Task: estimate the PBEsol result for ordered In₀.₂₅Ga₀.₅Al₀.₂₅As in Amm2.
Answer: computed bandgap 0.3 eV

Task: estimate the PBEsol result for ordered Cd₀.₅Hg₀.₅InF₅ in P-1 (cell parameters taken from ZnHgIn₂F₁₀) (remark: without LO-TO splitting).
Answer: highest-frequency Γ mode without LO–TO splitting 558 cm⁻¹